Simulation summary

DD-r2SCANH with spin-orbit coupling predicts that rhombohedral Ba2Be2HfO6 (R-3m) has a theoretical energy gap of 7.65 eV. HSE06 predicts that monoclinic Br3PZn3 (Pm) has a theoretical energy gap of 2.76 eV.